Calculated properties

1. BiPd6Mn (P4/mmm, tetragonal), neutral Bi vacancy, 32-atom cell: r2SCAN mean outward shift of the defect site's first shell of neighbours -0.059 Å, largest shift of a host atom 0.115 Å
2. AuNbZr6 (C2/m, monoclinic), Au-site Ga, 1 in 4: BEEF-vdW density of states within about 0.4 eV of the Fermi level 1.261 states/eV per atom